Simulation summary

An O atom (bonded to 2 Si at 1.69 to 1.75 Å and 1 Hf at 2.31 Å; 0.2 Å into the amorphous SiO2 from the SiO2/HfO2 interface nearest the channel's lower face) in a stack of HfO2/nitrided SiO2 on Si(001) was studied in HSE06 hybrid DFT (remark: one small model of the interface), where its IAO partial charge on O in the ground state equals -0.89 e.
Within HSE06 hybrid DFT, an O atom (bonded to 2 Si at 1.61 to 1.65 Å with an angle of 135°; 3.3 Å from the defect's centre; 0.5 Å into the amorphous SiO2 from the interface) at a Si dangling bond (backed by three Si, a centre of the Pb family) (charge 0; spin moment 1 μB; 1.0 Å into the Si from the interface) in a stack of Si(110)–SiO2 interface (remark: one small model of the interface) is found to have an IAO partial charge on O in the ground state of -0.89 e.
An O atom (bonded to 4 Sn at 2.18 to 2.24 Å; 7.6 Å into the SnO from the interface) in a stack of a-Al2O3/SnO(001) heterostructure was studied in HSE06 on HSE06+D3(BJ) geometries (remark: one small model of the interface), where its IAO partial charge on O in the ground state equals -0.84 e.
An O atom (bonded to 1 H at 0.97 Å, 2 Zn at 1.99 to 2.02 Å and 1 In at 2.28 Å; bonded to the added H; 1.0 Å into the amorphous InGaZnO4 from the interface) at interstitial H (charge +1; 0.1 Å into the amorphous InGaZnO4 from the interface) in a stack of bilayer model 2 of a-SiO2 on top of a-InGaZnO4 was studied in HSE06 hybrid DFT (remark: one small model of the interface), where its IAO partial charge on O in the ground state equals -0.96 e.